Computed values

At the ωB97M-V//ωB97X-D3(BJ) level, gaseous Fe(CO)3(OH2) (name: aquatricarbonyliron) (remark: a ground state's spin is unsure) shows a Fe 3d share of the extra electron's orbital in the fragmented anion of 43 %, a C 2p share of the extra electron's orbital in the fragmented anion of 30 %, a O 2p share of the extra electron's orbital in the fragmented anion of 19 %, a share of the extra electron's orbital in the fragmented anion that lies outside the free atoms' occupied shells of 5 % and a root-mean-square radius of the extra electron's orbital in the fragmented anion of 1.7 Å.